Ag3Ir7S12 in C2/m was studied in hybrid DFT (HSE06), where its theoretical band gap equals 1.7 eV. Sc2Pd4PbGe (scandium palladium lead germanide) in P4/mmm was studied in DFT (r2SCAN), where its theoretical band gap equals 0.0 eV. Within hybrid DFT (HSE06), WAs2Te2 in R3m is found to have a theoretical band gap of 1.0 eV. TiFe5Si4 (titanium iron silicide) in R-3m was studied in DFT (r2SCAN), where its theoretical band gap equals 0.1 eV.